When an O atom (bonded to 1 Ga and 2 Zn; to 1 Ga and 3 Zn without the defect; 2.41 Å from the defect) at interstitial H (charge +1; as a hydroxyl; nearest metals Zn at 2.3 Å, Ga at 2.5 Å, In at 2.7 Å, Zn at 2.8 Å and Ga at 3.0 Å) in amorphous phase of In-Ga-Zn-O with 1:2:1 cation stoichiometry is calculated with DFT-r2SCAN (remark: such values missed their lab check; a learned potential made the glass; includes a lasting rearrangement of the glass), the ¹⁷O C_Q is 4.59 MHz and the quadrupole asymmetry parameter η is 0.58.

When an O atom (bonded to 1 In and 3 Zn; 2.73 Å from the defect) at an O vacancy holding one H (charge -1; as H on metal; the missing O was bonded to 1 Ga and 3 Zn; nearest metals Zn at 1.4 Å, Zn at 1.4 Å, Zn at 1.6 Å, Zn at 3.4 Å and Zn at 3.4 Å) in amorphous In-Ga-Zn oxide (In:Ga:Zn = 1:3:6) is calculated with HSE06 on r2SCAN geometries (remark: such values missed their lab check; a learned potential made the glass; metals trap two of the electrons, and in HSE06 such forms are almost never as stable as charge +1), the ¹⁷O C_Q is 2.41 MHz.

When an O atom (bonded to 1 In, 1 Ga and 1 Zn at 1.80 to 2.22 Å) in amorphous InGaZnO4 quenched at 270 K/ps (melt-quench model no. 8, without defects) is calculated with HSE06 on r2SCAN geometries (remark: such values missed their lab check; a learned potential made the glass), the ¹⁷O C_Q is 5.50 MHz.

When an O atom (bonded to 1 In and 2 Ga; 2.88 Å from the defect) at interstitial H (charge -1; as H on metal; nearest metals Zn at 1.9 Å, In at 1.9 Å, Ga at 2.6 Å, In at 2.8 Å and Zn at 2.8 Å) in amorphous In-Ga-Zn oxide (In:Ga:Zn = 1:3:2) is calculated with DFT-r2SCAN (remark: such values missed their lab check; a learned potential made the glass; usually not the lowest form at this charge; includes a lasting rearrangement of the glass), the ¹⁷O C_Q is 4.45 MHz and the quadrupole asymmetry parameter η is 0.36.

When an O atom (neighbours Ga at 1.81 Å (which has 4 O), In at 2.18 Å (6 O), In at 2.20 Å (5 O); 2.52 Å from the defect) at an O vacancy (charge +2; the missing O was bonded to 3 In and 1 Ga; nearest metals In at 2.2 Å, Ga at 2.2 Å, In at 2.4 Å, In at 2.7 Å and Zn at 3.0 Å) in amorphous In-Ga-Zn oxide (In:Ga:Zn = 4:1:1) is calculated with HSE06 on r2SCAN geometries (remark: such values missed their lab check; a learned potential made the glass; includes a lasting rearrangement of the glass), the ¹⁷O C_Q is 6.14 MHz and the quadrupole asymmetry parameter η is 0.29.

We ran LAK on r2SCAN geometries on an O atom (bonded to 4 In; 2.74 Å from the defect) at an O vacancy holding two H (charge 0; as two H on metals; the missing O was bonded to 4 In; nearest metals In at 1.8 Å, In at 2.4 Å, In at 2.5 Å, In at 3.1 Å and In at 3.7 Å) in In2O3 with an amorphous structure (remark: such values missed their lab check; a learned potential made the glass) and found that its ¹⁷O C_Q is -1.46 MHz.

We ran HSE06 on r2SCAN geometries on an O atom (bonded to 2 In and 1 Ga; 3.60 Å from the defect) at an O vacancy holding one H (charge -1; as H on metal; the missing O was bonded to 1 In, 1 Ga and 2 Zn; nearest metals Zn at 1.6 Å, In at 2.0 Å, In at 2.2 Å, Zn at 2.3 Å and Ga at 3.0 Å) in amorphous phase of In-Ga-Zn-O with 4:2:3 cation stoichiometry (remark: such values missed their lab check; a learned potential made the glass; it may ionize in a larger cell; metals trap two of the electrons, and in HSE06 such forms are almost never as stable as charge +1; the sign means little, as η is near 1) and found that its ¹⁷O C_Q is 5.29 MHz.

When an O atom (bonded to 2 In and 2 Zn; 3.17 Å from the defect) at an O vacancy holding two H (charge 0; as two H on metals; the missing O was bonded to 1 In and 3 Zn; nearest metals Zn at 2.1 Å, Zn at 2.1 Å, Zn at 2.3 Å, In at 2.3 Å and Zn at 3.2 Å) in amorphous InZnO_x (In/Zn = 1/3) is calculated with DFT-r2SCAN (remark: such values missed their lab check; a learned potential made the glass), the ¹⁷O C_Q is 1.74 MHz and the quadrupole asymmetry parameter η is 0.69.